Calculated properties

HISS gives oxygen vacancy near the a-HfO₂/a-SiO₂ interface (2.0 Å into the a-HfO₂ from interface 1) (remark: one site in one model; the defect moves or rebonds away from this site; a lower structure may be missing; the same calculation in HSE06 missed its lab check) a (+2/0) charge transition level above the VBM of amorphous HfO₂ of 4.68 eV.